| compound | space group | theory | result |
|---|---|---|---|
| V5CrGa2 | I4/mmm | r2SCAN | CIE L* 81; CIELAB a* 0.00; b* coordinate in CIELAB colour space 0.00; metric chroma C*ab 0.00 |
| Sr3Ag4Au4 | Immm | r2SCAN | ε1 at 633 nm -7.1; absorptive part ε2 of the complex permittivity for 633 nm light 9.3 |
| Zr3Bi2 | Pnma | r2SCAN+rVV10 | magnetization M 0.0 Bohr magnetons per atom |
| SrMnCl4 | I4_1/amd | r2SCAN+U+rVV10 | ΔE to next VB (same spin) 0.00 eV |
| Tl3IF2 | P2_1/m | r2SCAN shifted to the HSE06 gap+SOC | refractive index n (λ → ∞) 2.31; electronic contribution to the dielectric constant 5.32; index of refraction n for 589 nm light 2.48; birefringence in the long-wavelength limit 0.063; birefringence Δn at 589 nm 0.090; Abbe no. 9.1 |
| Ag2Au | Cm | r2SCAN | bulk modulus 117 GPa |
| Pt2ZnGa | P4/mmm | r2SCAN | 400–700 nm absorption cross section per volume of a sphere in water in the small-particle limit 18 μm²/μm³; 700–1350 nm absorption cross section per volume of a sphere in water in the small-particle limit 6.6 μm²/μm³ |
| Ag2Zn5Ga5 | C2/m | r2SCAN | imaginary part of the interband dielectric function at 3 eV 10; imaginary part of the interband dielectric function at 5 eV 2.2 |
| C7H5O2I | P2_1 | r2SCAN+rVV10 shifted to the HSE06 gap | E_onset (direct absorption, α = 1/μm) 3.05 eV; calculated onset energy in excess of the band gap Eg 0.05 eV; E_onset (direct absorption, α = 10/μm) 3.06 eV; coefficient of direct absorption for 589 nm light 0.00 per μm; ideal solar cell efficiency η (thickness L = 0.5 μm, direct absorption) 4.0 % |
| NbAuGa | P21/m | r2SCAN | Ga NQCC (absolute value) 26.3 MHz; highest nuclear quadrupole resonance frequency of gallium 14.1 MHz |
| C10H16Cu3N10Zn | P-1 | r2SCAN+rVV10 | volume 10 Å3/atom |
| CaH2Cl6 | C2/c | r2SCAN+rVV10 shifted to the HSE06 gap | n (E ∥ b, λ = 589 nm) 1.59; index of refraction at 589 nm for light polarized perpendicular to the ab-plane 1.60; refractive index at 589 nm for light polarized along a 1.79 |
| Ca2LaCu4Si4 | Immm | r2SCAN | electron occupation of the 5d subshell per lanthanum atom 2.3; occupied La 5d band centre relative to EF -2.48 eV; electron occupation of the 4f subshell per lanthanum atom 0.2; occupied La 4f band centre relative to EF -1.81 eV; electron occupation of the 3d subshell per copper atom 9.7; occupied Cu 3d band centre relative to EF -3.53 eV |
| TlEuI3 | Cmcm | r2SCAN+rVV10 | average Bader volume of Tl 33.0 Å3; average Bader volume of Eu 22.1 Å3; average Bader volume of I 50.3 Å3 |
| Bi5Rh2O12 | C2/m | r2SCAN | shear elastic modulus 52.2 GPa; Young's modulus 139 GPa; Poisson's ratio 0.33; density ρ 8.93 g/cm³; bulk modulus under hydrostatic loading 138 GPa; AU 0.27 |
| C4H10N2S | P2_1/c | r2SCAN+rVV10 shifted to the HSE06 gap | n(589 nm) nearly ⊥ bc 1.67; n (E ∥ b, λ = 589 nm) 1.75; refractive index n for 589 nm light polarised at 3° to the c axis 1.81 |